Simulation summary

ωB97M-V//r2SCAN+rVV10 gives the reaction Zn* + 2 F* + 2 CO(g) → Zn vacancy + ZnF2(CO)2(g) at a top Zn atom (originally bonded to 5 F) on (110) surface of ZnF₂ (1.65 nm² surface cell) (remark: not checked against measurements) an overall reaction energy per atom removed of 3.49 eV.

TASK gives nitrogen on oxygen's site with extra fluorine near the interface of amorphous SiO₂ on amorphous InGaZnO₄, model 2 (1.5 Å into the a-InGaZnO₄ from interface 1) (remark: one site in one model; a metastable level in HSE06; the glass itself may hold the carrier; includes a wider rearrangement of the stack; the same calculation in HSE06 missed its lab check) a (+2/+1) charge transition level above the a-InGaZnO₄ VBM of 1.90 eV and a (+1/0) charge transition level above the a-InGaZnO₄ VBM of 0.16 eV.

r2SCAN ΔSCF gives an O atom (of a hydroxyl; neighbours Zn at 1.96 Å (which has 4 O), Zn at 2.10 Å (4 O), Zn at 2.20 Å (5 O); H at 0.966 Å; 0.97 Å from the defect) at interstitial H (charge -1; as a hydroxyl; nearest metals Zn at 2.5 Å, Zn at 2.5 Å, Zn at 2.7 Å, Zn at 3.2 Å and Zn at 3.6 Å) in amorphous InGaZnO₄ with a low mass density of 5.53 g cm⁻³ (remark: a learned potential made the glass; it may ionize in a larger cell; metals trap two of the electrons, and in HSE06 such forms are almost never as stable as charge +1; includes a lasting rearrangement of the glass; without the cell's charged background, about 0.2 eV higher per unit of positive charge) an O 1s core-level shift (CLS) from the mean O binding energy in the pristine film of 0.83 eV.

r2SCAN+rVV10 gives the reaction Cl* + SiHCl3 → H* + SiCl4 on Si₀.₅Ge₀.₅(100)-(2×1) slab with one Cl adsorbed on each atom of the surface dimers (1.22 nm² supercell) (remark: one random arrangement of the alloy) a H–Ge bond length of the newly formed bond in the product of 1.53 Å.

r2SCAN gives O on As's site next to interstitial H in zinc-blende GaAs in F-43m (charge +2) (remark: such values missed their lab check; one k-point can split like atoms by about 0.3 eV) an As 3d binding-energy shift from the defect-free crystal in the initial-state approximation (average of 2 atoms 3.3 Å from the defect center) of 0.40 eV, an As 3d binding energy shift relative to defect-free bulk in the initial-state approximation (single atom 3.4 Å from the defect centre) of 0.65 eV, an As 3d BE(defective) − BE(pristine), initial state only, 2-atom mean for the lower-valued of 2 kinds of site at 4.0 Å from the defect centre of 0.43 eV, an initial-state As 3d core-level binding energy shift relative to the pristine crystal, averaged over 2 atoms at 4.0 Å from the defect center (higher value of 2 inequivalent site types at that distance) of 0.49 eV, an As 3d binding-energy shift from the defect-free crystal in the initial-state approximation (average of 2 atoms 4.3 Å from the defect center) of 0.59 eV and an As 3d binding energy shift relative to defect-free bulk in the initial-state approximation (single atom 4.8 Å from the defect centre) of 0.58 eV.

LAK on r2SCAN geometries predicts that a Ga atom (bonded to 4 O; 3.07 Å from the defect) at interstitial H (charge -1; as a hydroxyl; nearest metals Ga at 2.5 Å, Ga at 2.5 Å, Zn at 2.6 Å, Zn at 2.7 Å and Ga at 3.1 Å) in amorphous oxide of Ga and Zn in the atomic ratio 2:1 (remark: such values missed their lab check; a learned potential made the glass; metals trap two of the electrons, and in HSE06 such forms are almost never as stable as charge +1; includes a lasting rearrangement of the glass) has a C_Q (e²qQ/h) of ⁷¹Ga of -8.3 MHz.

r2SCAN+rVV10 gives a single Au adatom on bare α-quartz SiO2(0001), closed by siloxane bridges a shortest distance to an O atom at the most stable adsorption site of 3.01 Å, a height above the topmost atom of the clean surface at the most stable adsorption site of 2.28 Å, a net Bader charge at the lowest-energy adsorption site of 0.01 e and a Hirshfeld spin moment (absolute value) of the adsorbed atom at its global-minimum adsorption site of 0.89 Bohr magnetons.

RPBE//rev-vdW-DF2 predicts that RuO₃ on the (101̄1) surface of ruthenium (remark: the same calculation in rev-vdW-DF2 missed its lab check) has an adsorption energy (negative values indicate binding) of -3.97 eV and a formation energy relative to Ru(s), H₂O(g) and H₂(g) of 1.55 eV.

r2SCAN-D4//ωB97X-D3(BJ) predicts that the gas-phase dissociative electron attachment e⁻ + MoO2(Me-amd) → MoO(Me-amd)⁻ + O (Me-amd: N,N'-dimethylacetamidinato) (remark: not checked against measurements; a ground state's spin is unsure) has a thermochemical threshold at 0 K of 6.81 eV.

binary-encounter-Bethe (BEB) theory on Hartree-Fock orbitals with an ωB97M-V threshold gives gaseous Y(SiH3)3 (name: tris(silyl)yttrium) (remark: not checked against measurements; Hartree-Fock's electronic state may differ from DFT's) a total ionization cross section at an incident electron energy of 10 eV of 0.850 Å², a total ionization cross section at an incident electron energy of 12 eV of 2.34 Å², a total ionization cross section at an incident electron energy of 15 eV of 5.76 Å², a total ionization cross section at an incident electron energy of 20 eV of 10.7 Å², a total ionization cross section at an incident electron energy of 30 eV of 16.5 Å² and a total ionization cross section at an incident electron energy of 50 eV of 19.4 Å².

HSE06 gives interstitial Mo in monoclinic HfO2 in P21/c a minimum Mo–O interatomic distance in charge state 0 of 2.11 Å.

RPBE gives Ta at the bcc Mo Σ19 (116)[11̄0] symmetric tilt boundary (one impurity atom per 0.61 nm²) (remark: only its sign in r2SCAN was checked against measurements) a Rice-Wang change in work of separation per solute atom, solute at its most stable site on either fracture surface (negative if embrittling) of 0.29 eV.

CCSD(T)//ωB97X-D3(BJ) predicts that the gas-phase dissociative electron attachment e⁻ + (CF3)2C=CH2 → (CF3)2CCH⁻ + H (parent molecule: hexafluoroisobutene) (remark: not checked against measurements) has a thermochemical threshold at 0 K of 2.51 eV.

r2SCAN gives the (Si_Hf–v_O) defect complex in zircon-type HfSiO₄ (charge +2, Cs symmetry, local vibrational mode: the 3rd highest of 5, mostly of atoms other than the defect's Si, in a phonon gap) (remark: its lab check passed, but had no case like this) a vibrational frequency in the harmonic approximation of 813 cm⁻¹ and a harmonic mode frequency ω at a supercell size of 96 sites of 788 cm⁻¹.

r2SCAN+rVV10 predicts that vacancy-compensated B-doped Pca2₁ HfO₂, B on 6.25% of cation sites and vacancies on 1.56% of O sites (stress-free, Hf₃₀B₂O₆₃ SQS supercell, one configuration) has a crystallographic density of 10.013 g cm⁻³ and an effective polar phonon frequency of 308 cm⁻¹.

r2SCAN+rVV10 gives a Pca2_1 Hf₀.₅Zr₀.₅O₂ (001) slab in vacuum (3 cation layers) (polarization along the c axis, alternating Hf/Zr layers, per 26 Å² surface cell: 2 adsorbed H₂O per side, 1 H⁺ moved from the positive to the negative side) (remark: not checked against measurements) a cation sublattice layer spacing L1–L2 (L1 at the positive face of the polarization P) of 2.534 Å and a cation sublattice layer spacing L2–L3 (L1 at the positive face of the polarization P) of 2.511 Å.

rev-vdW-DF2 predicts that an ordered monolayer of the carboxylic acid C9H18O2 (R-COOH → RCOO* + ½ H2, R = octyl) on bare Co(0001) (remark: this kind of calculation missed its lab check) has a surface density that minimises the energy per adsorbed molecule (3.81, 4.76 and 5.44 compared) of 4.76 molecules/nm².

LAK ΔSCF on r2SCAN geometries predicts that an O atom (bonded to 1 Hf at 1.94 Å and 1 Zr at 2.11 Å with an angle of 152°; 4.1 Å into the orthorhombic Hf0.5Zr0.5O2 from the electrode's outer plane that the polarization points away from) in a stack of orthorhombic Hf0.5Zr0.5O2 between W(001) electrodes (remark: atoms' shifts narrowly missed their lab check; one small model of the interface; the oxide's binding energies are probably too high) has an O 1s XPS peak position in binding energy (E_F = 0, calibrated to one measured peak) of 529.80 eV.

PBE0-D3(BJ) on r2SCAN+rVV10 geometries predicts that one Kr atom in hydrogenated amorphous carbon (a-C:H) with 36% H (modelled as C96H54) (at one cell's bottleneck, centred 1.49 Å from the nearest atom of the undisturbed glass, closest contact Kr to H 1.94 Å) (remark: not checked against measurements; the glass is a bond-switching model) has a permeation activation energy E_P (maximum along the most favorable pathway through the glass, measured from the free gas) of 4.13 eV and an energy barrier for diffusion along the easiest path through the glass (highest point minus lowest-energy site) of 4.44 eV.

HSE06 gives the (v_Ga–Hᵢ) defect complex in wurtzite GaN (total spin moment of 1 μB in the +1 charge state and 2 μB in the 0 charge state) (remark: the spin is unsure; may be a broken-symmetry spin state; other motions may carry the capture; such barriers missed their lab check, and real ones can be far lower) a Marcus electron-capture barrier, q = +1 of 1.87 eV.

B3LYP-D4/C-PCM gives the second transition state in the aqueous cleavage of the Si-O bond of SiH2(OSiH3)-OSiH3 (a cluster model of hydrogen silsesquioxane) by OH⁻ (3 further explicit waters, etchant at 1 mol/L, associative path; at this point: Si-O breaks) a silicon–oxygen separation along the bond to the leaving group of 2.445 Å and an imaginary-mode frequency ν_i (magnitude) of 82 cm⁻¹.

HSE06 predicts that interstitial Cu in rhombohedral LaAlO3 in R-3c (in the lowest form on its migration path) (remark: rough, as the host's stress is far from linear; the supercell may bias an open shell's anisotropy; depends on the cell's size; not checked against measurements) has a lowest diagonal component of the elastic dipole tensor in its principal axes, for charge state +2 and a Fermi level at the valence band edge (positive if it swells the crystal) of 11.4 eV, a middle principal elastic dipole moment at charge +2, Fermi level at VBM (sign convention: positive expands the crystal) of 15.3 eV and a largest elastic dipole eigenvalue at charge +2, Fermi energy at the valence-band maximum (positive if the lattice expands) of 33.4 eV.

HSE06 predicts that B on Si's site next to a vacancy of Si in diamond cubic Si in Fd-3m (charge 0, spin 1/2, about Cs symmetry, nucleus: Si with 3 Si at 2.34 Å, with the most spin) (remark: the isotropic part lacks core polarization) has a Fermi-contact hyperfine coupling a for silicon-29 of -287 MHz and a ²⁹Si dipolar hyperfine coupling T (A∥ = a_iso + 2T) of -56.6 MHz.

DD-r2SCAN predicts that a vacancy of B next to interstitial H in cubic BAs in F-43m (in its lowest form at each charge) (remark: not checked against measurements) has a (0/-) CTL above the VBM of 0.64 eV, a pressure coefficient of the (0/-1) charge transition level with respect to the valence band edge of -13 meV/GPa and a pressure coefficient of the (0/-1) transition level relative to the conduction band, as depth below the CBM of 6 meV/GPa.